Computed values

With GGA-PBEsol, we obtain for Ba<sub>2</sub>PdP<sub>3</sub> [#14] (r2SCAN structure, axes a < b < c) (remark: without dispersion, so weakly bound layers or chains may lie too far apart) a ⟨v<sub>F</sub>⟩ of 3.03 ×10⁵ m/s.
With r2SCAN + spin-orbit coupling, we obtain for LaRh3 [R-3m] (r2SCAN structure) a ⟨v<sub>F</sub>⟩ of 3.14 ×10⁵ m/s.
With HSE, we obtain for Nb<sub>7</sub>B<sub>6</sub>C<sub>3</sub> [#65] (r2SCAN structure, axes a < c < b) a ⟨v<sub>F</sub>⟩ of 6.10 ×10⁵ m/s.
Calculations on RhSn<sub>2</sub> [#140] (r2SCAN structure) with r2SCAN + spin-orbit coupling yield a ⟨v<sub>F</sub>⟩ of 7.69 ×10⁵ m/s.
With HSE, we obtain for germanium triphosphide (GeP<sub>3</sub>) [#166] (r2SCAN structure) a ⟨v<sub>F</sub>⟩ of 9.28 ×10⁵ m/s.
With GGA-PBEsol, we obtain for Zr<sub>5</sub>AlSb<sub>3</sub> [#193] (r2SCAN structure) a ⟨v<sub>F</sub>⟩ of 3.07 ×10⁵ m/s.
With r²SCAN, we obtain for CuAu3 [Pm-3m] (r2SCAN structure) a ⟨v<sub>F</sub>⟩ of 11.6 ×10⁵ m/s.
With GGA-PBEsol, we obtain for ScRe2O6 [P21/c] (r2SCAN structure, axes b < c < a) a ⟨v<sub>F</sub>⟩ of 2.69 ×10⁵ m/s.
Calculations on LuCd<sub>2</sub> [#191] (r2SCAN structure) with r²SCAN (remark: the lattice has imaginary phonons at 295 K in one or more functionals) yield a ⟨v<sub>F</sub>⟩ of 7.95 ×10⁵ m/s.
With HSE, we obtain for Y<sub>3</sub>Ru [#62] (r2SCAN structure, axes c < a < b) a ⟨v<sub>F</sub>⟩ of 2.89 ×10⁵ m/s.
Calculations on Y2BiO2 [I4/mmm] (r2SCAN structure) with LAK yield a ⟨v<sub>F</sub>⟩ of 12.7 ×10⁵ m/s.
With r2SCAN + spin-orbit coupling, we obtain for Rh<sub>2</sub>Si [#62] (r2SCAN structure, axes b < a < c) a ⟨v<sub>F</sub>⟩ of 2.63 ×10⁵ m/s.
Calculations on perovskite PdLaO3 (r2SCAN structure, axes c < a < b) with r2SCAN + spin-orbit coupling yield a ⟨v<sub>F</sub>⟩ of 4.23 ×10⁵ m/s.
Calculations on TiGeSb [P4/nmm] (r2SCAN structure) with r²SCAN yield a ⟨v<sub>F</sub>⟩ of 5.67 ×10⁵ m/s.
Calculations on YPd<sub>2</sub>Si [#62] (r2SCAN structure, axes c < b < a) with GGA-PBEsol yield a ⟨v<sub>F</sub>⟩ of 3.36 ×10⁵ m/s.
With LAK, we obtain for La<sub>2</sub>CCl [#166] (r2SCAN structure) a ⟨v<sub>F</sub>⟩ of 5.39 ×10⁵ m/s.
With LAK, we obtain for Nb<sub>7</sub>As<sub>4</sub> [#12] (r2SCAN structure, axes b < c < a) a ⟨v<sub>F</sub>⟩ of 3.20 ×10⁵ m/s.
Calculations on LuPtSn [#189] (r2SCAN structure) with HSE yield a ⟨v<sub>F</sub>⟩ of 6.54 ×10⁵ m/s.
With r²SCAN, we obtain for ScCuGe [#189] (r2SCAN structure) a ⟨v<sub>F</sub>⟩ of 3.86 ×10⁵ m/s.
With HSE, we obtain for BaSi2 [P6/mmm] (r2SCAN structure) (remark: the lattice has imaginary phonons at 295 K in one or more functionals) a ⟨v<sub>F</sub>⟩ of 7.79 ×10⁵ m/s.
With r2SCAN + spin-orbit coupling, we obtain for Ca3Hg2 [P4/mbm] (r2SCAN structure) a ⟨v<sub>F</sub>⟩ of 4.42 ×10⁵ m/s.
Calculations on BaPd<sub>5</sub> [#191] (r2SCAN structure) with HSE yield a ⟨v<sub>F</sub>⟩ of 5.18 ×10⁵ m/s.
Calculations on Zr5AgIn3 [P63/mcm] (r2SCAN structure) with GGA-PBEsol yield a ⟨v<sub>F</sub>⟩ of 2.64 ×10⁵ m/s.
Calculations on Ca<sub>4</sub>Pd<sub>4</sub>Si<sub>3</sub> [#15] (r2SCAN structure, axes b < c < a) with LAK yield a ⟨v<sub>F</sub>⟩ of 4.29 ×10⁵ m/s.
With r2SCAN + spin-orbit coupling, we obtain for Pd<sub>7</sub>Ga<sub>3</sub> [#12] (r2SCAN structure, axes b < c < a) a ⟨v<sub>F</sub>⟩ of 5.71 ×10⁵ m/s.
Calculations on Mg<sub>2</sub>Cu<sub>3</sub>Si [#194] (r2SCAN structure) with GGA-PBEsol yield a ⟨v<sub>F</sub>⟩ of 8.47 ×10⁵ m/s.
With GGA-PBEsol, we obtain for YPd<sub>3</sub>S<sub>4</sub> [#223] (r2SCAN structure) a ⟨v<sub>F</sub>⟩ of 3.51 ×10⁵ m/s.
With GGA-PBEsol, we obtain for BaIr<sub>2</sub>B<sub>2</sub> [#139] (r2SCAN structure) a ⟨v<sub>F</sub>⟩ of 5.50 ×10⁵ m/s.
Calculations on SrCu4As2 [R-3m] (r2SCAN structure) with r²SCAN yield a ⟨v<sub>F</sub>⟩ of 5.55 ×10⁵ m/s.
With HSE, we obtain for purple plague (gold dialuminide) [#225] (r2SCAN structure) a ⟨v<sub>F</sub>⟩ of 13.6 ×10⁵ m/s.
Calculations on Hf<sub>3</sub>Si<sub>2</sub> [#127] (r2SCAN structure) with LAK yield a ⟨v<sub>F</sub>⟩ of 4.18 ×10⁵ m/s.
With r2SCAN + spin-orbit coupling, we obtain for BaCu<sub>8</sub>As<sub>4</sub> [#87] (r2SCAN structure) a ⟨v<sub>F</sub>⟩ of 4.95 ×10⁵ m/s.